Calculated properties

DFT-r2SCAN gives Sr$_3$Mg$_3$Sn$_2$O in P1 a mean atomic volume of 26.7 A^3/atom.

DFT-PBEsol predicts that Zr8Si in I4/mmm has a mean atomic volume of 20.9 A^3/atom.

EAM (force field) gives NiCu in I4$_1$/amd a mean atomic volume of 11.6 A^3/atom.

DFT-r2SCAN gives CuAgBiO$_4$ in P-1 (remark: doubtful) a mean atomic volume of 12.5 A^3/atom.

SevenNet-0 (machine-learned potential) predicts that DySe in Fm-3m has a mean atomic volume of 23.9 A^3/atom.

DFT-PBEsol gives orthorhombic perovskite scandium chromite (remark: not the ground state) a mean atomic volume of 9.8 A^3/atom.

PET-OMat-S (machine-learned potential) predicts that ordered Li$_4$Zn$_{0.5}$Cd$_{0.5}$N$_2$ in P2/m has a mean atomic volume of 10.9 A^3/atom.

PET-OMAD-S (machine-learned potential) gives Ba$_2$CaB$_2$Se$_6$ in C2/m a mean atomic volume of 26.5 A^3/atom.

SevenNet-0 (machine-learned potential) predicts that CoRh2Se3S in R-3m has a mean atomic volume of 18.5 A^3/atom.

DFT-r2SCAN predicts that Be$_2$Cd$_2$Sn$_3$PbAs$_8$ in C2 has a mean atomic volume of 25.5 A^3/atom.

DFT-PBEsol gives Ba$_2$Au$_5$Sb$_2$As in P-4m2 a mean atomic volume of 25.5 A^3/atom.

MACE-MPA-0 (machine-learned potential) predicts that Nb$_8$Pd in I4/mmm has a mean atomic volume of 17.9 A^3/atom.

r2SCAN+D3(BJ) predicts that KInIBr$_2$ in P1 has a mean atomic volume of 37.8 A^3/atom.

HISS predicts that TaNiRh in C2 (remark: doubtful) has a mean atomic volume of 13.8 A^3/atom.

DFT-r2SCAN predicts that Ti$_2$Ta$_2$Pt$_4$Al$_3$Cu$_5$ in Fmm2 has a mean atomic volume of 14.4 A^3/atom.

MACE-MPA-0 (machine-learned potential) predicts that Co$_5$GaB$_2$ in Immm has a mean atomic volume of 10.0 A^3/atom.

PET-MAD-S 1.6 (machine-learned potential) gives Mg$_3$SeTe$_2$ in Cc a mean atomic volume of 31.1 A^3/atom.

DFT-PBEsol gives Zn3CuS4 in P-43m a mean atomic volume of 18.6 A^3/atom.

DFT-r2SCAN gives Bi$_3$AsSe$_2$ in C2/c a mean atomic volume of 27.8 A^3/atom.

DFT-r2SCAN predicts that Au2SeSO8 in P-4 has a mean atomic volume of 14.0 A^3/atom.

DFT-PBEsol predicts that wurtzite aluminum phosphide in P6$_3$mc has a mean atomic volume of 20.5 A^3/atom.

SevenNet-0 (machine-learned potential) gives ordered In$_{0.5}$Ga$_{0.25}$Al$_{0.25}$P$_{0.5}$As$_{0.5}$ in C2 a mean atomic volume of 24.7 A^3/atom.

DFT-PBEsol gives Au$_5$Cu$_4$ in I4/mmm a mean atomic volume of 14.6 A^3/atom.

DFT-r2SCAN predicts that Sn2Ge3Se2Te3 in R3m has a mean atomic volume of 28.1 A^3/atom.